## ScAgSn$_2$ (211) surface [P4/mmm]
r²SCAN results
surface energy: 0.70 J/m²

## Ag$_2$BeGeS$_4$ (102) surface [I$\bar{4}$2m]
r²SCAN results
surface energy: 0.44 J/m²

## Zr$_8$Pd$_3$In (110) surface [P4/mmm]
r²SCAN results
surface energy: 1.76 J/m²

## BaMg$_7$Zn$_4$O$_{12}$ (01$\bar{1}$1) surface [P3m1]
r²SCAN results
remark: perhaps lowered by a distortion
surface energy: 0.45 J/m²

## Ru$_7$B$_3$ (21$\bar{3}$0) surface [P6$_3$mc]
r²SCAN results
surface energy: 2.84 J/m²

## MoCoB [Pnma], (012) surface, no spin
r²SCAN results
surface energy: 3.58 J/m²

## Sc$_3$V$_2$Si$_3$ (10$\bar{1}$0) surface [P6$_3$/mcm]
r²SCAN results
surface energy: 1.74 J/m²

## DyTaN2 [Pnma], (012) surface
r²SCAN results
surface energy: 1.95 J/m²

## CsMo$_3$Cl$_7$ (2$\bar{1}$$\bar{1}$2) surface [P$\bar{3}$1c]
r2SCAN+U+rVV10 results
surface energy: 0.23 J/m²

## Ti$_3$MoIr (103) surface [I4mm]
r²SCAN results
surface energy: 2.39 J/m²

## ScAu$_4$ (110) surface [I4/m]
r²SCAN results
surface energy: 1.30 J/m²

## RbMgCl$_3$ (10$\bar{1}$0) surface [P6$_3$/mmc]
r2SCAN+rVV10 results
surface energy: 0.31 J/m²

## Ti$_3$SnC$_2$ (10$\bar{1}$2) surface [P6$_3$/mmc]
LDA results
surface energy: 2.32 J/m²

## ZrNbN$_2$ (210) surface [P4/mmm]
r²SCAN results
surface energy: 1.79 J/m²

## KTeF$_5$ (010) surface [Pbcm]
r2SCAN+rVV10 results
surface energy: 0.19 J/m²

## ScGaO$_3$ (11$\bar{2}$0) surface [P6$_3$cm]
r²SCAN results
surface energy: 1.12 J/m²